{"compound": "AgCuAs2S2", "space_group": "Pmc21", "method": "PET-OMAD-S (machine-learned potential)", "volume per atom [Å³ per atom]": 21}